Simulation summary

compound  functional  a0 [angstrom]  average Al-Sb bond length, d_avg [angstrom]  average Ga-Sb bond length, d_avg [angstrom]
a random zinc-blende Ga0.25Al0.75Sb alloy  r2SCAN meta-GGA  6.168  2.674  2.662